Simulation summary

compound; symmetry; case; method; V/N [Å3/atom]
tetragonal Rb₂CdF₂I₂; I4/mmm, No. 139; (001) in-plane biaxial strain of -1%; SOGGA; 27.3